At the HSE06-D3(BJ)//r²SCAN+rVV10 level, the reaction Al(NMe2)* + F* + Ga(NMe2)3(g) → Al(NMe2)2* + GaF(NMe2)2(g) at a top Al atom (originally bonded to 3 F and 3 O) on fluorine-passivated α-Al$_{2}$O$_{3}$(0001) with 10.2 fluorine atoms per nm² (reconstructed surface, 1.37 nm² cell) (remark: not checked against measurements; the starting site has a lower form; the surface has many rebuilt forms, and lower ones may exist) shows a ligand-uptake reaction energy of -0.28 eV.
According to optB88-vdW//r²SCAN+rVV10, the reaction Ru(C6H6)(chd) → Ru(C6H6)* + chd (with further changes of bonds; Ru(C6H6)(chd) = (benzene)(1,3-cyclohexadiene)ruthenium) on OH-terminated amorphous SiO$_{2}$ (4.1 OH nm⁻²) (1.45 nm² surface unit cell) (remark: r2SCAN+rVV10 missed its lab check on barriers; a lower path may exist; one patch of a glass that a learned potential made; other bonds change too; the products lie above the transition state; the slab has a lower form) has an activation energy from the adsorbed state of 1.62 eV and an apparent activation energy relative to the separated reactants of 0.33 eV.
According to r²SCAN+rVV10, the reaction MoCl5 → MoCl4* + Cl* at a full inhibitor layer of p-toluidine (bound by toluidine → C7H8N* + ½ H2; 2.0 per nm²) on clean W(110) (1.48 nm² surface unit cell) (remark: the inhibitors move aside, over an unknown barrier) has a Bader charge on the reacting Mo atom in the transition state of 1.44 e and a Bader charge on the reacting Cl atom in the transition state of -0.65 e.
At the B3LYP-D4/C-PCM level, the first transition state of Si-O bond breaking in the aqueous etching of SiO$_{2}$ by HF (modeled with the Si(OSiH$_{3}$)$_{2}$Cl-OSiH$_{3}$ cluster) (3 further explicit waters, etchant at 1 mol/L, associative path; at this point: Si-F forms and 2 H transfers) shows a distance between the central Si and the leaving O of 1.618 Å, an absolute value of the imaginary frequency of 209 cm^-1, a d(Si–F) of the forming bond of 2.215 Å and an angle between the forming bond and the leaving-group bond of 81 deg.
According to ωB97M-V//r²SCAN+rVV10, the reaction Hf* + 4 F* + 3 H(Me2amd)(g) → Hf vacancy + HfF(Me2amd)3(g) + 3 HF(g) (Me2amd = N,N'-dimethylacetamidinate) at a top Hf atom (originally bonded to 5 F and 1 O) on am-HfO$_{2}$ with 6.7 F per nm² of surface (surface unit cell of 1.19 nm²) (remark: r2SCAN+rVV10 missed its lab check on which materials etch; one patch of a glass that a learned potential made; the surface is metastable, as it has a lower form) has an energy of the overall reaction per atom removed of 5.58 eV.
According to PBEsol (partly with r²SCAN force constants) + T-matrix and Boltzmann transport, S$_{C}$ in 4H-SiC (4H, hexagonal carbon site, +2 charge state, defect density 1e20 cm⁻³, electron-phonon scattering neglected, isotropic average) (remark: the same calculation in r2SCAN missed its lab check on dopants that give free carriers) has a lattice thermal conductivity κ$_{L}$ at room temperature in the mass-only approximation for defect scattering of 339 W/mK.
At the r2SCAN meta-GGA level, an O atom (bonded to 2 In and 1 Ga; to 3 In and 1 Ga without the defect; 2.23 Å from the defect) at an O vacancy (charge +2; the missing O was bonded to 2 In and 1 Zn; nearest metals Zn at 2.0 Å, In at 2.1 Å, In at 2.3 Å, Zn at 2.7 Å and Zn at 3.1 Å) in amorphous form of InGaZnO$_{4}$ (remark: such values missed their lab check; a learned potential made the glass) shows a C_Q (e²qQ/h) of ¹⁷O of 4.03 MHz and an electric field gradient asymmetry parameter of 0.20.
At the LC-ωPBE-D3(BJ)/SMD//B3LYP-D4 with no outer waters level, the aqueous conversion of [Sc(HPO4)(H2O)5]⁺ (pentagonal bipyramidal, singlet, ligand bound by 2 phosphoryl O, protonated at phosphoryl O) to [Sc(H2PO4)(OH)(H2O)5]⁺ (capped trigonal prismatic, singlet, ligand bound by 1 phosphoryl O, protonated at phosphoryl O ×2) (balanced by liquid water; ligand, in any protonation state: phosphate) (remark: not checked against measurements) shows a Gibbs energy change under standard-state conditions at 25 °C of 18.8 kJ/mol.
At the rev-vdW-DF2 level, F substituting for one Ir atom 0.7 Å beneath the stepped Ir(211) surface (F moves off-site on relaxation) (remark: this method missed its lab check on pure metals; metastable, as the impurity lies lower away from the site) shows an E$_{f}$(F_Ir) vs. HF(g) − 0.5 H$_{2}$(g) and solid Ir of 1.82 eV and an energy of segregation from the corresponding site 4.6 Å deep to this site (negative if favorable) of -2.57 eV.
According to transition-state theory on r²SCAN+rVV10, tetrakis(dimethylamido)hafnium adsorbed on amorphous WO$_{3}$ with an OH density of 4.1 nm⁻², as a model of native W oxide (1.46 nm² surface unit cell, gas-phase pressure of 10 Pa) (remark: not checked against measurements; one patch of a glass that a learned potential made) has a log10 of the equilibrium fractional coverage by the intact molecule at 250 °C, ignoring reactions of -0.5.
According to LAK on r²SCAN geometries, an O atom (bonded to 2 In and 2 Zn; 3.01 Å from the defect) at an O vacancy (charge 0; the missing O was bonded to 2 In and 3 Zn; nearest metals Zn at 2.0 Å, In at 2.0 Å, Zn at 2.1 Å, In at 2.2 Å and Zn at 2.5 Å) in amorphous In-Zn oxide (In:Zn = 1:2) (remark: such values missed their lab check; a learned potential made the glass; it may ionize in a larger cell) has a C_Q (e²qQ/h) of ¹⁷O of 1.92 MHz.
At the transition-state theory on r²SCAN-D4//PBE0-D3(BJ) with Lindemann falloff level, the gas-phase reaction CH2CHCHCH2 → CH2CCCH2 + H2 (remark: the same calculation in ωB97M-V missed its lab check on main-group rates) shows a log₁₀ of the unimolecular rate constant k$_{uni}$ (s⁻¹) at 300 °C in 100 Pa of N$_{2}$ of -27.4.